Simulation summary

formula & case & functional & remark & Ru 3d5/2 core-level binding energy relative to E$_{F}$ (calibrated against one experimental peak) [eV] & E$_{B}$(Ru 3d5/2) − E$_{B}$(substrate Ru 3d5/2) [eV] & Ru 3d5/2 initial-state shift vs. the substrate line [eV] & Ru 3d5/2 core-level shift from the substrate line (final-state part only) [eV] \\
\hline
Ru(0001)-p(2×2)-O (θ = 1/4, hcp sites) & surface Ru atom (bonded to H and 9 Ru; 1.2 Å below the adsorbate-free surface's top heavy atom) beside reacted HBr (split into Br (on Ru) and H (on Ru)), θ = 0.99 nm⁻² & r2SCAN ΔSCF on r2SCAN+rVV10 geometries & other products may be lower & 279.46 & -0.54 & -0.44 & -0.10 \\